Computed values

| Formula | Space group | System | Method | Remark | Result |
|---|---|---|---|---|---|
| Yb-doped, O-deficient tetragonal ZrO2 (P42/nmc) with Yb on 12.5% of cation sites and compensating vacancies on 3.12% of O sites | - | zero stress, one Zr28Yb4O62 special quasirandom structure (SQS) | HSE06 hybrid DFT | not checked against measurements; 4f levels left out | calculated E_gap (counting any defect levels) 5.61 eV |
| layered hexagonal Al0.83Sc0.17N alloyed with In (12.5% of the cation sublattice), flat layers imposed | - | zero stress, one Al34Sc8In6N48 special quasirandom structure (SQS) | HSE06 on r²SCAN+rVV10 geometries | this method missed its lab check | calculated E_gap (counting any defect levels) 3.38 eV |
| polar orthorhombic (Pca21) ZrO2 with Al on 6.25% of the cation sites and compensating vacancies on 1.56% of the O sites | - | ε = -1% (biaxial), (001) film, Zr30Al2O63 SQS supercell, uniform P reversal, oxygen moving across the cation planes via a Pbcm structure | HSE06 on r²SCAN+rVV10 geometries | - | calculated E_gap (at the transition state) 4.88 eV |
| La-doped, O-deficient tetragonal Hf0.5Zr0.5O2 (P42/nmc) with La on 6.25% of cation sites and compensating vacancies on 1.56% of O sites | - | epitaxially strained to the (001) plane of the polar phase at -1% biaxial strain, in its own lowest-energy orientation, single Hf15Zr15La2O63 SQS | DFT (PBEsol) | not checked against measurements | calculated E_gap (counting any defect levels) 3.96 eV |
| wurtzite Al0.67Sc0.33N doped with 12.5% Y on the cation sites | - | zero stress, one Al26Sc16Y6N48 special quasirandom structure (SQS) | HSE06 hybrid DFT | this method missed its lab check | calculated E_gap (counting any defect levels) 4.26 eV |
| wurtzite AlN with La on 16.7% of the cation sites | - | (0001) film at -2% biaxial strain, one quasi-random Al40La8N48 cell | r2SCAN meta-GGA | the same calculation in HSE06 missed its lab check | calculated E_gap (counting any defect levels) 2.84 eV |
| tetragonal P42/nmc ZrO2 with Lu and Nb substituting 12.5% and 12.5% of the cations, respectively | - | zero stress, one Zr24Lu4Nb4O64 special quasirandom structure (SQS) | HSE06 hybrid DFT | not checked against measurements | calculated E_gap (counting any defect levels) 4.91 eV |
| wurtzite GaN doped with 29.2% Sc on the cation sites | - | zero stress, one Ga34Sc14N48 special quasirandom structure (SQS) | HSE06 hybrid DFT | this method missed its lab check | calculated E_gap (counting any defect levels) 3.71 eV |
| non-polar orthorhombic (Pbcn) HfO2 with Ce on 12.5% of the cation sites, with the dopants filling adjacent cation planes in turn, normal to the polar phase's b axis | - | Hf28Ce4O64 periodic cell, no epitaxial constraint, relaxed lattice | HSE06 on r²SCAN+rVV10 geometries | not checked against measurements | calculated E_gap (counting any defect levels) 3.92 eV |
| AgTaO3 | R-3c, #167 | - | HSE06 on r²SCAN+rVV10 geometries | - | calculated E_gap 3.41 eV |
| tetragonal (P42/nmc) ZrO2 with Y on 6.25% of the cation sites, Ga on 6.25% of the cation sites and compensating vacancies on 3.12% of the O sites | - | stress-free, one quasi-random Zr28Y2Ga2O62 cell | HSE06 on r²SCAN+rVV10 geometries | not checked against measurements | calculated E_gap (counting any defect levels) 5.54 eV |
| tetragonal P42/nmc phase of ZrO2 with La (12.5% of cation sites) and Ti (6.25% of cation sites), charge-balanced by vacancies on 3.12% of the O sublattice | - | zero stress, one Zr26La4Ti2O62 special quasirandom structure (SQS) | HSE06 on r²SCAN+rVV10 geometries | not checked against measurements; the tetragonal cell is distorted, and is tetragonal only on average | calculated E_gap (counting any defect levels) 4.96 eV |
| Pca2₁ Hf0.5Zr0.5O2 | - | (001)-oriented film at -1% biaxial strain, single Hf16Zr16O64 special quasirandom structure, lowest unconstrained polarization-switching path found for 32 formula units | HSE06 on r²SCAN+rVV10 geometries | - | calculated E_gap (at the transition state) 5.82 eV |
| tetragonal (P42/nmc) ZrO2 with La on 3.12% of the cation sites and Ta on 3.12% of the cation sites | - | stress-free, one quasi-random Zr30LaTaO64 cell | HSE06 on r²SCAN+rVV10 geometries | not checked against measurements | calculated E_gap (counting any defect levels) 5.52 eV |
| monoclinic (P21/c) ZrO2 with Al on 12.5% of the cation sites, Ge on 6.25% of the cation sites and compensating vacancies on 3.12% of the O sites | - | stress-free, one quasi-random Zr26Al4Ge2O62 cell | HSE06 hybrid DFT | not checked against measurements | calculated E_gap (counting any defect levels) 5.16 eV |
| polar orthorhombic (Pca21) HfO2 with Y on 6.25% of the cation sites and compensating vacancies on 1.56% of the O sites | - | (111) film, biaxial strain ε = -3%, one quasi-random cation arrangement in a Hf30Y2O63 cell | DFT-LDA | not checked against measurements | calculated E_gap (counting any defect levels) 3.27 eV |
| Al-doped, O-deficient tetragonal HfO2 (P42/nmc) with Al on 6.25% of cation sites and compensating vacancies on 1.56% of O sites | - | epitaxially strained to the (111) plane of the polar phase at +2% biaxial strain, in its own lowest-energy orientation, single Hf30Al2O63 SQS | r²SCAN+rVV10 | not checked against measurements; the tetragonal cell is distorted, and is tetragonal only on average | calculated E_gap (counting any defect levels) 4.74 eV |
| polar orthorhombic (Pca21) HfO2 with Ba on 3.12% of the cation sites and compensating vacancies on 1.56% of the O sites | - | zero stress, one Hf31BaO63 special quasirandom structure (SQS) | HSE06 on r²SCAN+rVV10 geometries | not checked against measurements | calculated E_gap (counting any defect levels) 5.58 eV |
| wurtzite Al0.75Sc0.25N doped with 8.33% Ga on the cation sites | - | (0001) film, -2% biaxial strain, Al32Sc12Ga4N48 SQS cell, homogeneous polarization switching via the h-BN-like structure | HSE06 on r²SCAN+rVV10 geometries | - | calculated E_gap (at the transition state) 3.02 eV |
| SrTiO3 perovskite containing 1 strontium vacancy and 1 oxygen vacancy per 8 formula units | - | most stable configuration found, cell and ions fully relaxed, Cm symmetry | DD-PBE0 on r²SCAN+rVV10 geometries | not checked against measurements | calculated E_gap 3.52 eV |
| tetragonal P42/nmc phase of Hf0.5Zr0.5O2 with Al (12.5% of cation sites) and Ge (6.25% of cation sites), charge-balanced by vacancies on 3.12% of the O sublattice | - | zero stress, one Hf13Zr13Al4Ge2O62 special quasirandom structure (SQS) | HSE06 hybrid DFT | not checked against measurements; the tetragonal cell is distorted, and is tetragonal only on average | calculated E_gap (counting any defect levels) 5.57 eV |
| antipolar Pbca phase of HfO2 with Ca substituted on 3.12% of the cation sites and 1.56% of the O sites vacant for charge compensation | - | epitaxially strained to the (001) plane of the polar phase at -1% biaxial strain, in its own lowest-energy orientation, single Hf31CaO63 SQS | DFT (PBEsol) | not checked against measurements | calculated E_gap (counting any defect levels) 3.85 eV |
| GaN with dual cation substitution by Zn (4.17%) and Ta (2.08%) in the layered-hexagonal (h-BN-type) phase, layers held planar | - | zero stress, one Ga45Zn2TaN48 special quasirandom structure (SQS) | DFT (PBEsol) | the same calculation in HSE06 missed its lab check | calculated E_gap (counting any defect levels) 1.35 eV |
| Zn-Ta co-doped wurtzite GaN with 16.7% Zn and 8.33% Ta on the cation sites | - | zero stress, one Ga36Zn8Ta4N48 special quasirandom structure (SQS) | DFT-LDA | the same calculation in HSE06 missed its lab check | calculated E_gap (counting any defect levels) 1.40 eV |